DFT results

crystal  space group  case  functional  disordering temperature by a learned potential's cluster expansion [K]  temperature of full disorder by a learned potential's cluster expansion [K]  share of antisites at 1000 K by a learned potential's cluster expansion [%]  ordering energy by a learned potential's cluster expansion [meV per atom]
CuGaRh2  Fm-3m  pair: Cu Ga  PET-MAD, in a cluster expansion on structures that the potential relaxed and DFT didn't  1288  1350  4.8  39